| Compound | Theory | Free energy change per solute atom on segregation from the bulk to grain boundaries [eV] | E_seg at the most stable site [eV] | Excess volume per solute atom [Å^3] |
|---|---|---|---|---|
| Ir in Al at 400 K | DFT-r2SCAN | -0.622 | -0.826 | -7.57 |
| Os solute in Cu at 450 K | DFT-r2SCAN | -0.168 | -0.255 | 3.76 |
| Sn solute in Ag at 650 K | DFT-r2SCAN | -0.133 | -0.277 | 5.85 |
| Sr solute in Ni at 600 K | DFT-r2SCAN | -2.26 | -2.46 | 16.3 |
| C solute in Cu at 900 K | DFT-r2SCAN | -0.693 | -0.960 | 9.58 |
| Pt in Al at 450 K | DFT-r2SCAN | -0.592 | -0.788 | -4.76 |